Cu(111) (clean surface), reaction [C2H3O2]* + HfCp(OMe)3 → OMe* + [C2H3O2]Hf(C5H5)(OMe)2* (HfCp(OMe)3 = (cyclopentadienyl)trimethoxohafnium) at a full inhibitor layer of acetic acid (bound by AcOH → C2H3O2* + ½ H2; 6.7 per nm²), less one molecule per cell,, 1.48 nm² cell, gas at 10 Pa; transition-state theory on rev-vdW-DF2//r2SCAN+rVV10 (remark: not checked against measurements; with estimated vibrations); log10[k(250 °C)/s⁻¹] for the adsorbed precursor state reacting -2.3
disordered RuO2 layer on Ru(0001), with 3.8 OH per nm² (a model of ruthenium's native oxide), reaction C2H3O2* → C2H3O* + O* at a full inhibitor layer of acetic acid (bound by AcOH + OH* → C2H3O2* + H2O; 3.8 per nm²), 1.57 nm² cell; r2SCAN+rVV10 (remark: one patch of a glass that a learned potential made); Bader charge of the reacting Ru atom at the transition state 1.36 e; Bader charge of the reacting C atom at the transition state 1.14 e; Bader charge of the reacting O atom at the transition state -0.78 e